formula, system, functional, remark, result
hydrogen interstitial (H_i) in a-In-Ga-Zn-O with In:Ga:Zn = 2:3:1, model 6 (174 atoms/cell), HSE06 + transition-state theory with r2SCAN prefactors, "a learned potential made the glass; the activation energy is too high, to judge by measurements", "log₁₀(D₀ / cm² s⁻¹) for charge state +1, 100–400 °C -2.0"
hydrogen interstitial (H_i) in a-In-Ga-Zn-O with In:Ga:Zn = 2:1:3, model 5 (162 atoms/cell), HISS + transition-state theory with r2SCAN prefactors, "a learned potential made the glass; the activation energy is too high, to judge by measurements", "log₁₀(D₀ / cm² s⁻¹) for charge state +1, 100–400 °C -0.8"
interstitial H in amorphous Ga-Zn oxide (Ga:Zn = 1:1), 162-atom sample no. 3, DD-PBE0 + transition-state theory with r2SCAN prefactors, "a learned potential made the glass; the activation energy is too high, to judge by measurements", "log₁₀(D₀ / cm² s⁻¹) for charge state +1, 100–400 °C -0.2"
V_O in amorphous In-Ga-O (In:Ga = 2:1 at. ratio), model 4 (180 atoms/cell), r2SCAN + transition-state theory, a learned potential made the glass; not checked against measurements, "log₁₀(D₀ / cm² s⁻¹) for charge state +2, 100–400 °C -1.0"